{"compound": "GaSe (gallium(II) selenide)", "system": "isolated sheet", "method": "LDA (VWN)", "theoretical E_g^dir [eV]": 2.019}
{"compound": "InGaSSe", "system": "isolated sheet, two layers, turned 180°, Se over Ga", "method": "HSE06@PBE", "theoretical E_g^dir [eV]": 1.979}
{"compound": "WS2", "system": "sheet, two layers, turned 180°, S over W", "method": "PBE+D3(BJ)", "theoretical E_g^dir [eV]": 1.885}
{"compound": "MoS2 (molybdenum disulphide)", "system": "isolated sheet, two layers, turned 180°, S over a hollow", "method": "vdW-DF-cx", "theoretical E_g^dir [eV]": 1.773}